Calculated properties

hydroxylated α-cristobalite SiO₂(101) (single silanols, 4.9 OH/nm²), reaction O-Pd(acac)* + H2 → O-PdH* + Hacac (co-reactant's ligand exchange; following O-H* + Pd(acac)2 → O-Pd(acac)* + Hacac; the grafted Pd is bonded to one O and one OH of the surface), 1.63 nm² supercell | RPBE//r2SCAN+rVV10 (remark: not checked against measurements) | adsorption energy prior to reaction (negative values indicate binding) 0.07 eV | reaction energy after byproduct desorption, relative to the separated reactants 0.52 eV | ΔE_rxn from separated reactants to products still adsorbed on the surface 0.46 eV | desorption energy E_des of the gaseous product 0.06 eV